Computed values

r²SCAN+rVV10 run on polar orthorhombic (Pca21) Hf0.5Zr0.5O2 with Sc on 12.5% of the cation sites and Ta on 12.5% of the cation sites, stress-free, one quasi-random Hf12Zr12Sc4Ta4O64 cell, uniform polarization reversal with the polar and spacer layers swapping roles (remark: not checked against measurements; another path to the same state is lower) finished: switching barrier = 76.7 meV per formula unit
LDA run on Zn/Ta co-substituted wurtzite AlN with cation-site fractions of 4.17% Zn and 2.08% Ta, 0 GPa, one Al45Zn2TaN48 quasirandom supercell, spatially uniform +P to −P switching through P6_3/mmc (remark: not checked against measurements) finished: switching barrier = 180.5 meV per formula unit, energy of the reversed state relative to the start, with the dopants left in place = 1.5 meV per formula unit, spontaneous polarization (half the charge switched along c) = 134.5 μC/cm²
PBEsol run on wurtzite GaN with Sc on 20.8% of the cation sites, stress-free, one quasi-random Ga38Sc10N48 cell, uniform polarization reversal through the layered hexagonal structure (remark: not checked against measurements) finished: switching barrier = 283.0 meV per formula unit, energy of the reversed state relative to the start, with the dopants left in place = 0.6 meV per formula unit
HSE06 on r²SCAN+rVV10 geometries run on Sn-doped polar orthorhombic HfO2 (Pca2₁) with Sn on 12.5% of cation sites, 0 GPa, one Hf28Sn4O64 quasirandom supercell, lowest of the unconstrained ferroelectric switching paths found, 32 formula units (remark: not checked against measurements; the saddle is unconfirmed) finished: switching barrier = 3.9 meV per formula unit
r2SCAN run on polar orthorhombic (Pca21) Hf0.5Zr0.5O2 with Ti on 18.8% of the cation sites, stress-free, one quasi-random Hf13Zr13Ti6O64 cell, uniform polarization reversal with oxygen crossing the cation planes, through Pbcm (remark: not checked against measurements) finished: switching barrier = 121.8 meV per formula unit, energy of the reversed state relative to the start, with the dopants left in place = 0.2 meV per formula unit, spontaneous polarization (half the charge switched along c) = 77.1 μC/cm²
HSE06 on r²SCAN+rVV10 geometries run on Te-doped polar orthorhombic ZrO2 (Pca2₁) with Te on 6.25% of cation sites, unstressed, one Zr30Te2O64 SQS, uniform polarization inversion, SA-type oxygen displacement across the cation planes, Pbcm structure on the path (remark: not checked against measurements) finished: switching barrier = 173.5 meV per formula unit
r2SCAN run on Ti-doped polar orthorhombic HfO2 (Pca2₁) with Ti on 9.38% of cation sites, 0 GPa, one Hf29Ti3O64 quasirandom supercell, lowest of the unconstrained ferroelectric switching paths found, 32 formula units (remark: not checked against measurements; the saddle is unconfirmed) finished: switching barrier = 29.9 meV per formula unit
PBEsol run on Pca2₁ HfO2 with 3.12% Ba on cation sites, compensated by vacancies on 1.56% of O sites, (001) film under +1% biaxial strain, one quasirandom Hf31BaO63 supercell, lowest of the unconstrained polarization-reversal paths found, 32 f.u. reversed (remark: not checked against measurements; the path passes a structure below both polar states) finished: switching barrier = 30.7 meV per formula unit